crystal	system	theory	remark	result
theta-aluminum(III) oxide	complex formed by a hydrogen interstitial and magnesium substituting for aluminum, charge +1, spin 1/2, on the Al site with 6 O at a mean 1.93 Å, about C1 symmetry, nucleus: O with 3 Al at 1.76 to 1.90 Å, 2.94 Å from the atom with the most spin	r²SCAN on HSE06 geometries	HSE06, which gave the structure, may spread the hole too far	¹⁷O CQ 1.83 MHz; Voronoi spin population of the atom 0.062 electrons
m-hafnium(IV) oxide	complex formed by tantalum substituting for hafnium and magnesium substituting for hafnium, charge -2, spin 1/2, about C1 symmetry, nucleus: O with 3 Hf at 2.11 to 2.26 Å and 1 Ta at 2.21 Å, 2.21 Å from the atom with the most spin	DD-PBE0 on HSE06 geometries	the sign means little, as η is near 1	¹⁷O CQ 1.02 MHz
m-zirconium(IV) oxide	complex formed by an oxygen interstitial and niobium substituting for zirconium, charge 0, spin 1/2, about C1 symmetry, nucleus: O with 3 Zr at 2.06 to 2.12 Å, 4.41 Å from the atom with the most spin	r²SCAN on HSE06 geometries	this charge is never the stable one	¹⁷O CQ -0.68 MHz; Voronoi spin population of the atom 0.022 electrons